DFT results

Al impurity in the Σ = 7 (0001) twist grain boundary of hcp ruthenium, with 0.75 solute atoms per square nanometre
functional: GGA-PBEsol
remark: the same calculation in r2SCAN missed its lab check
segregation energy from its most stable site in bulk Ru (negative if bound) (most stable site): -0.58 eV

Cu diffusion along the coincidence interface of Ru(0001) with bcc Ta(110), commensurate 6:5 supercell, rotated 19.5°, with Ta strained 0.2%/-1.8%
functional: RPBE
remark: the same calculation in r2SCAN missed its lab check; an idealized interface; metastable, as the host can rebuild around the defect
segregation energy from its most stable site in bulk Ru (negative if bound): -0.47 eV